First-principles data

Formula & Space group & Functional & net spin moment [Bohr magnetons per atom] \\
\hline
triclinic Na2VIO7 & P-1 & r2SCAN+U & 0.00 \\
Ba2Mn2Sb2O & P63/mmc & r2SCAN+rVV10 & 0.00 \\